First-principles data

Compound, Space group, System, Theory, Remark, Result
ordered Hf₀.₅Zr₀.₅O₂, No. 7, "La-vacancy pair (La(Zr)–V(O)), on the O sublattice with 1 Hf and 2 Zr neighbours, average bond length 2.11 Å, total magnetization 1 μB for q = +2 and 0 μB for q = +1", HSE06 hybrid DFT, the host itself traps this carrier about as well, (2+/+) charge transition level above the VBM 0.45 eV; (2+/+) charge transition level below the CBM 5.17 eV
"amorphous mixed oxide of indium, gallium and zinc in the atomic proportions 4:2:3", -, "H atom (neighbours In at 1.89 Å (which has 4 O), In at 1.91 Å (4 O); nearest O at 2.78 and 2.85 Å) at an O vacancy holding one H (charge 0; as H on metal; the missing O was bonded to 3 In; nearest metals In at 2.1 Å, In at 2.2 Å, In at 2.3 Å, Ga at 3.0 Å and Zn at 3.4 Å)", HSE06 on r²SCAN geometries, not checked against measurements; a learned potential made the glass; it may ionize in a larger cell; this form is never the stable one in HSE06, ¹H Fermi contact hyperfine coupling 20.6 MHz; ¹H HFCC (smallest-magnitude principal component) 17.5 MHz; ¹H HFCC (intermediate-magnitude principal component) 18.2 MHz; principal hyperfine parameter A_ii of ¹H (largest in magnitude) 26.0 MHz
amorphous ternary oxide containing indium and gallium in a mole ratio of 1 to 2, -, "19 O atoms (those within 4 Å of the defect) at an O vacancy holding two H (charge 0; as two H on metals; the missing O was bonded to 3 Ga; nearest metals Ga at 1.9 Å, Ga at 2.3 Å, Ga at 2.4 Å, Ga at 2.9 Å and Ga at 3.0 Å)", r2SCAN meta-GGA, not checked against measurements; a learned potential made the glass, mean initial-state ΔE_B(O 1s) relative to the same atoms with no defect -0.06 eV
amorphous InGaZnO₄ quenched at 3 K/ps, -, "O atom (bonded to 2 In, 1 Ga and 1 Zn; to 1 In, 1 Ga and 1 Zn without the defect; 3.33 Å from the defect) at interstitial H (charge -1; as a hydroxyl; nearest metals Ga at 2.4 Å, Zn at 2.4 Å, In at 2.5 Å, In at 2.8 Å and Ga at 3.3 Å)", r2SCAN meta-GGA, "not checked against measurements; a learned potential made the glass; it may ionize in a larger cell; metals trap two of the electrons, and in HSE06 such forms are almost never as stable as charge +1; includes a lasting rearrangement of the glass; without the cell's charged background, about 0.2 eV higher per unit of positive charge; with the core hole its sign may differ", "O 1s BE shift (initial state only) vs. mean O BE of the defect-free film -0.03 eV; O 1s BE shift (initial state only, same atom, defective minus pristine) 0.15 eV"
Mo(110)-(2×1)-O with O in threefold hollows at half-monolayer coverage, -, "band of the in-plane vibration of H bonded to three Mo (mixed with the up-and-down vibration of H bonded to three Mo; the higher in wavenumber of 2 such; 2 modes per cell) at the reacting site after the step H2 → H* + H* (H2 dissociates at a bond to H), 1.1 nm² supercell", r²SCAN+rVV10, not checked against measurements; the product may have lower forms, IR intensity per cell with the field normal to the surface 2.1 km/mol
β-Si₃N₄(0001) passivated by 6.0 NH₂ and 6.0 NH per nm², -, "etch step (*N)2(*NH)SiF + HF(g) + HF(g) → (*N)(*NH)SiF2 + *NH + HF(g) (HF breaking the Si-N back bond (to *N), with a second HF as the proton's relay), surface unit cell of 1.50 nm²", ωB97M-V//r²SCAN+rVV10 with a CCSD(T) cluster correction, not checked against measurements; a proton is already shared or passed in the adsorbed state, "total adsorption energy of both molecules before reaction, negative if bound -1.36 eV"
the reaction CH3NCH2* → CH3NCH* + H* on Al-terminated NiAl(100), -, -, optB88-vdW//rev-vdW-DF2, the same calculation in rev-vdW-DF2 missed its lab check, activation energy (E_a) relative to the adsorbed reactant state 0.66 eV; E_TS relative to the gas-phase reactant -2.11 eV
one Si atom on free-standing monolayer h-BN with a four-atom hole (one N and its three neighbours), -, -, r²SCAN+rVV10, "not checked against measurements; roughly relaxed, and needn't be a minimum or a saddle", "energy relative to the isolated atom, pinned at the widest channel's narrowest point -5.24 eV"